Computed values

Sc2Ti2Ni8Al3Ga in Cm
functional: DFT-r2SCAN
mean distance from Al to its 6 nearest neighbours: 2.411 Å
mean distance from Ga to its 6 nearest neighbours: 2.414 Å

Al4Se3S2 in C2/m
functional: DFT-r2SCAN
mean distance from Al to its 6 nearest neighbours: 2.583 Å

AlGaBi2S4 in C2/m
functional: DFT-PBEsol
mean distance from Al to its 6 nearest neighbours: 2.409 Å
mean distance from Ga to its 6 nearest neighbours: 2.438 Å

Ir4Al3Sn3 in P2/m
functional: DFT-r2SCAN
mean distance from Al to its 6 nearest neighbours: 2.705 Å